Calculated properties

InSe3 [P1] was studied in r2SCAN+D3(BJ)-ATM, where its energy of formation equals -0.4 eV/atom.
lanthanum diphosphide [Cc] was studied in HSE (remark: doubtful: it includes the strain energy of another functional's geometry), where its energy of formation equals -1.2 eV/atom.
Within LDA, KZrF5 [Immm] (remark: doubtful: it includes the strain energy of another functional's geometry) is found to have an energy of formation of -3.8 eV/atom.
Within rVV10, Hf3Se2 [I4/mmm] is found to have an energy of formation of -0.9 eV/atom.
Within r2SCAN+D3(BJ), MgSc5Ir4 [P4/mmm] is found to have an energy of formation of -1.0 eV/atom.
Nb2ZrVB3 [Cm] was studied in optB86b-vdW (remark: doubtful: it includes the strain energy of another functional's geometry), where its energy of formation equals -0.4 eV/atom.
Pd8AgTe2 [C2/m] was studied in r2SCAN-L (remark: doubtful: it includes the strain energy of another functional's geometry), where its energy of formation equals -0.2 eV/atom.
Within r2SCAN-L, Ir12Sn3Ge [P-42m] (remark: doubtful: it includes the strain energy of another functional's geometry) is found to have an energy of formation of 0.0 eV/atom.
Cd4HgSe2Te3 [R3m] was studied in r²SCAN, where its energy of formation equals -0.5 eV/atom.
Ba3HfZr2P6 [C2/m] was studied in r²SCAN, where its energy of formation equals -1.3 eV/atom.
Sr2CuAu3Sn4 [P1] was studied in SevenNet-0 (machine-learned potential), where its energy of formation equals -0.5 eV/atom.
Within SevenNet-0 (machine-learned potential), Ba2CaScTi2O9 [P-3m1] is found to have an energy of formation of -3.0 eV/atom.